formula	space group	case	functional	remark	result
surface reaction Ir(CH₂CHCH₂)₂(ads) + H(ads) → Ir(CH₂CHCH₂)(ads) + CH₃CHCH₂(ads) on Al/Ir-terminated IrAl(110)	-	-	optB88-vdW//rev-vdW-DF2	this method puts whole depositions too far uphill; a bond is so stretched that an adsorbate may be little more than its pieces	reaction energy relative to isolated adsorbed species, without coadsorbate interactions -0.21 eV
[Ti(OH)₄(H₂O)₂](aq) + HSO₄⁻(aq) + H⁺(aq) ⇌ [TiO(SO₄)(H₂O)₄](aq) + H₂O	-	ligand, in any protonation state: sulfate	ωB97M-V/C-PCM//B3LYP-D4 with no outer waters and a literature proton hydration energy	not checked against measurements, and ωB97M-V/SMD's mean absolute error on binding constants is 8.1 log units	common logarithm of the reaction equilibrium constant at 25 °C 4.8
EtI adsorbed on amorphous Si2N2O with 1.7 NH2, 3.4 OH and 3.4 NH per nm²	-	non-dissociative adsorption, θ = 0.85 nm⁻²	r2SCAN+rVV10	one small patch, and a learned potential made the glass; the surface is metastable, as it has a lower form	E_def(surface) 0.01 eV; adsorbate strain energy (distortion/interaction analysis) 0.00 eV; interaction energy between the deformed adsorbate and the deformed surface -0.54 eV; nonlocal correlation contribution to the adsorption energy (dispersion) -0.27 eV
dissociation step *(CH₃)₂NNH₂ → *N(CH₃)₂ + *NH₂ on the (111) facet of Cu	-	-	RPBE//rev-vdW-DF2	the reactant is unbound in this method, so this means little	ETS − EIS, with the adsorbed reactant as initial state 0.84 eV
glassy ZrO₂	-	one N2 molecule, single-cell bottleneck in a ring containing 6 zirconium and 6 oxygen atoms, center-to-nearest-atom distance 1.32 Å in the pristine glass, closest approach 2.09 Å between N and O, evaluated at the transition state	r2SCAN+rVV10	a learned potential made the glass; bonds of the glass change; for the intact gas, which may also react with the glass; a lower path may be missing	harmonic wavenumber ν̃ of the highest-frequency guest mode in a rigid glass matrix 2400 cm⁻¹; 2nd highest guest harmonic frequency in the frozen-host approximation 490 cm⁻¹; 3rd highest guest harmonic frequency in the frozen-host approximation 370 cm⁻¹; harmonic wavenumber ν̃ of the 4th highest guest mode in a rigid glass matrix 340 cm⁻¹; harmonic wavenumber ν̃ of the 5th highest guest mode in a rigid glass matrix 280 cm⁻¹
4H-CSi	P6₃mc, No. 186	Coᵢ center, 4H polytype, charge 0, spin 1/2, about Cs symmetry, nucleus: Co with 4 C at 1.94 to 2.03 Å and 6 Si at 2.20 to 2.32 Å, part of the defect and with the most spin	DFT-HSE06	transition-metal guests' couplings missed their lab check; this charge is never the stable one; the orbital term is left out, and may be large	⁵⁹Co principal A value of smallest magnitude 120 MHz; intermediate-magnitude principal value of the ⁵⁹Co hyperfine tensor -125 MHz; ⁵⁹Co A-tensor principal component (largest in magnitude) -371 MHz; cobalt-59 Fermi contact coupling due to core polarisation -211 MHz
O_N in an amorphous-HfO₂ stack between TaN(001) electrodes carrying 4.8×10¹⁴ additional O per cm²	-	6-fold Ta-coordinated site in the electrode, 4.4 Å from interface 1, 8.0×10¹³ cm⁻²	LAK	one site in one model; not checked against measurements	defect formation energy at the electrode Fermi level, referenced to O₂ and N₂ molecules -1.41 eV
amorphous oxide of Ga and Zn in the atomic ratio 1:5	-	O atom (bonded to 4 Zn; 3.04 Å from the defect) at interstitial H (charge +1; as a hydroxyl; nearest metals Zn at 2.4 Å, Zn at 2.6 Å, Zn at 2.6 Å, Zn at 2.6 Å and Zn at 2.7 Å)	DFT-r2SCAN	not checked against measurements; a learned potential made the glass; without the cell's charged background, about 0.2 eV higher per unit of positive charge; with the core hole its sign may differ	O 1s binding energy shift in the initial-state approximation, relative to the O mean in the pristine film 0.62 eV; ΔEB(O 1s, initial state) with respect to the same site in the defect-free cell 0.21 eV
reaction Si(CH3)(N(C(CH3)(NCH(CH3)2))(CH(CH3)2))* → iPr-amd* + SiCH3* on Co(0001)	-	iPr-amd: N,N'-diisopropylacetamidinate	rev-vdW-DF2	not checked against measurements	reaction energy relative to isolated adsorbed species, without coadsorbate interactions -0.21 eV
[Cu(NO₃)(OH)(H₂O)]− in water	-	T-shaped, singlet, ligand bound by 1 O; ligand, in any protonation state: nitrate	B3LYP-D4/C-PCM with 12 explicit outer waters	-	dav(Cu–O_ligand) 2.001 Å; average Cu–OH bond length 1.926 Å; mean copper–oxygen distance for inner-sphere water ligands 2.212 Å; count of donated hydrogen bonds to outer-sphere water 2; number of H-bonds accepted by the solute from the outer waters 6
periclase (MgO)	-	nearest-neighbor N_O–V_Mg pair, minimum-energy configuration at every charge state	DD-r2SCAN	not checked against measurements	charge-state transition level (-1/-2) referenced to the VBM 3.39 eV; pressure derivative of the (-1/-2) level position above the valence-band maximum 13 meV/GPa; pressure coefficient of the (-1/-2) transition level relative to the conduction band, as depth below the CBM 51 meV/GPa
amorphous SiO₂ with 4.1 OH/nm²	-	reaction O-H* + Ru(tmm)(CO)3 → O-Ru(CO)3(tmm·H)* (Ru(tmm)(CO)3 = tricarbonyl(trimethylenemethane)ruthenium) at a full inhibitor layer of 1,2,4-triazole (bound by triazole + OH* → C2H2N3* + H2O; 3.4 per nm²), A = 1.45 nm², P = 10 Pa	transition-state theory on HSE06-D3(BJ)//r2SCAN+rVV10	not checked against measurements; an unconfirmed saddle; one patch of a glass that a learned potential made; the slab has a lower form; with estimated vibrations	log10(k/s⁻¹) from the adsorbed state at 250 °C -9.5
CH₃CNCH* + O* → CH₂CNCH* + OH* on Ir(111)	-	-	r2SCAN+rVV10//rev-vdW-DF2	not checked against measurements	reaction energy relative to isolated adsorbed species, without coadsorbate interactions 0.18 eV
surface decomposition of CH₃NCH₂* to CH₃NCH* + H* on the Al termination of Al₃Ti(110)	-	-	optB88-vdW//rev-vdW-DF2	the same calculation in rev-vdW-DF2 missed its lab check	ETS − EIS, with the adsorbed reactant as initial state 0.57 eV; apparent activation energy relative to the gas-phase reactant -0.86 eV
fluorine-terminated silicon (111) with one Si-F bond per top-layer atom	-	etch step (*Si)SiF3 + HCl(g) → *SiH + SiClF3(g) (HCl breaking the last Si-Si back bond; once the site has reacted with 2 F2), computational cell spanning 1.15 nm² in the surface plane	r2SCAN+rVV10	an adsorbed atom starts beneath the surface	ΔZPE_ads (before reaction) 0.03 eV
free-standing GaSe monolayer with an H adatom	-	-	r2SCAN+rVV10 + spin-orbit coupling	the same atoms are lower as another defect; such values missed their lab check	charge-state transition level (+1/-1) referenced to the VBM 1.54 eV; charge-state transition level (+1/-1) under the CBM 1.03 eV; ε(+1/-1) vs. vacuum -4.52 eV
SiMe3(NMe2) adsorbed on bare amorphous InGaZnO4	-	non-dissociative adsorption, θ = 0.86 nm⁻²	HSE06-D3//r2SCAN+rVV10	not checked against measurements; one small patch, and a learned potential made the glass	adsorption energy E_ads (negative = exothermic) -1.97 eV
gas-phase reaction Ti(MeCp)(OiPr)3 → Ti(MeCp)(OiPr)2 + OiPr	-	-	r2SCAN-D4//PBE0-D3(BJ)	not checked against measurements	reaction enthalpy for bond cleavage at 298 K 370.7 kJ mol⁻¹
zincblende InP	-	Au_In center, charge q = 0, 2S = 2	DFT-r2SCAN	sensitive to a small gap between the defect's levels	bond-stretching force constant k between Au and its nearest P neighbor 4.4 eV/Å²; bond-stretching force constant between gold and each of its 2nd to 4th closest phosphorus atoms 3.0 eV/Å²
dissociative electron capture by gaseous BeCl₂ to give BeCl + Cl⁻	-	-	r2SCAN-D4//ωB97X-D3(BJ)	not checked against measurements	0 K thermochemical threshold energy 1.87 eV
β-Si₃N₄(0001) surface with 6.0 NH₂ and 6.0 NH groups per nm²	-	etch step (*N)2Si(OH)2 + H2O(g) → (*N)Si(OH)3 + *NH (H2O breaking the Si-N back bond; once the site has reacted with 1 H2O; the site also has a dative bond to *NH2), simulation cell with a 1.50 nm² cross-section parallel to the surface	RPBE//r2SCAN+rVV10	not checked against measurements; other bonds change too	reaction energy referenced to the separated reactants -1.25 eV; best-site reaction energy, ΔEr, with the separated reactants as the zero of energy -1.48 eV
rock salt AlN	-	at its own relaxed lattice constants	HSE06 on r2SCAN+rVV10 geometries	this method missed its lab check	theoretical band gap Eg 6.11 eV
amorphous In-Ga-Zn oxide (In:Ga:Zn = 2:3:1)	-	In atom (bonded to 5 O at 2.11 to 2.21 Å) (the higher in coupling of 2 such), defect-free, quenched sample 2	HSE06 on r2SCAN geometries	such values missed their lab check, which had only other elements; a learned potential made the glass	C_Q(¹¹⁵In) -110 MHz
amorphous HfO₂ with 6.7 OH groups/nm²	-	O atom (bonded to C, and to Hf of the surface) of intact adsorbed acetic acid, coverage = 0.84/nm2	r2SCAN on r2SCAN+rVV10 geometries	one small patch, and a learned potential made the glass	net Bader charge of the oxygen atom in the ground state -1.25 e; O Bader charge (core-hole state, incl. hole charge) -0.72 e; Bader electrons gained by the adsorbate upon core-hole creation (overestimates the charge transfer) 0.15